DFT results

With r2SCAN meta-GGA, we obtain for the (132) facet of monoclinic ZrEuSi$_{2}$O$_{7}$ in C2 (remark: may be polar) a surface energy per unit area of 1.27 J/m^2.